DFT results

| formula | symmetry | case | method | remark | result |
|---|---|---|---|---|---|
| Cs4Cl3Br | I4/mmm | - | MACE-MPA-0 (machine-learned potential) | - | bulk modulus K 13 GPa |
| PdCuP2O7 | C2 | O-site F (site 3 of 4), 1 in 21 | DFT (PBEsol) | not the ground state | maximum local spin moment 0.554 μ_B |
| BaCrS2(100) surface | P4/nmm | 4.5 Å film | HSE06 hybrid DFT | doubtful | calculated bandgap 0.93 eV |
| eulytite-type BGO | - | Ge-site Ag, 1 in 6 | r2SCAN+D3(BJ)-ATM | - | net magnetic moment of the simulation cell (spin only) 1 μ_B; maximum local spin moment 0.085 μ_B |
| RbInP | C2/m | (010) surface, 8.3 Å film | optB88-vdW | doubtful: it includes the strain energy of another functional's geometry | surface formation energy 0.58 J m-2 |
| MgCuP | P63mc | - | r2SCAN meta-GGA | - | calculated bandgap 0.70 eV |
| SrLa3Zn2 | P4/mmm | Mg substituting for Zn, 1 in 8 | HSE06 hybrid DFT | - | near-Fermi-level density of states (DOS, window half-width ≈ 0.4 eV) 0.876 states/eV per atom |
| Sr4Zn3F14 | P-62m | - | SevenNet-0+D3(BJ) (machine-learned potential) | - | heat of formation -3.25 eV per atom |
| SrCa2Zn2 | P4/mbm | Mg substituting for Zn, 1 in 12 | HSE06 hybrid DFT | - | near-Fermi-level density of states (DOS, window half-width ≈ 0.4 eV) 0.621 states/eV per atom |
| CaLa2Ir | R3m | La-site Gd (site 1 of 2), 1 in 14 | DFT (PBEsol) | - | near-Fermi-level density of states (DOS, window half-width ≈ 0.4 eV) 1.052 states/eV per atom; spin polarisation of the electronic states near the Fermi level -1.99 %; net magnetic moment of the simulation cell (spin only) 7.473 μ_B; maximum local spin moment 6.997 μ_B |
| HfZr2Ti2N5(010) surface | Immm | 8.9 Å film | r2SCAN+SOC | - | near-Fermi-level density of states (DOS, window half-width ≈ 0.2 eV) 0.486 states/eV per atom |
| Np4SO3 | Pm-3m | - | DFT (PBEsol) | - | heat of formation -1.74 eV per atom |
| BaMo2O6 | P-31m | - | HSE06 hybrid DFT | - | calculated bandgap 0.00 eV |
| CaLaFe2O6 | Pmn21 | La-site Sc, 1 in 4 | HISS | - | net magnetic moment of the simulation cell (spin only) 36 μ_B; maximum local spin moment 4.000 μ_B |
| Ni6CoPt | P-6m2 | - | HSE12s | doubtful: the cell isn't fully relaxed | calculated bandgap 0.00 eV |
| Ag3AsO4 | P-43n | W substituting for As, 1 in 4 | r2SCAN meta-GGA | - | near-Fermi-level density of states (DOS, window half-width ≈ 0.4 eV) 0.052 states/eV per atom |
| YTlSeTe(11-20) surface | P-6m2 | 4.2 Å film | r2SCAN meta-GGA | - | electron affinity (EA) 3.08 eV |
| Sc2AsO | R-3m | As-site Ge, 1 in 7 | DFT (PBEsol) | - | near-Fermi-level density of states (DOS, window half-width ≈ 0.4 eV) 0.432 states/eV per atom |
| A-type yttrium(III) oxide | - | O-site P (6-fold site), 1 in 18 | AM05 | - | net magnetic moment of the simulation cell (spin only) 1 μ_B |
| K2As3 | Fmmm | K-site Ba (8-fold site), 1 in 12 | vdW-DF-cx | doubtful: it includes the strain energy of another functional's geometry | ΔE_sub -0.76 eV |
| TaV5C4(100) surface | C2/m | 12.3 Å film | WC | - | work function 4.04 eV |
| SrBe2N2 | I4/mcm | - | revTPSS | doubtful: it includes the strain energy of another functional's geometry | heat of formation -1.07 eV per atom |
| Ag2WSe4 | I-42m | ultrathin sheet, 1 layer | r2SCAN+rVV10 | - | hole conductivity effective mass (directional harmonic mean) 0.466 m_e |
| Mo2ReS4Se2 | Cm | sheet, 1 layer | MS0 | - | work function 4.07 eV |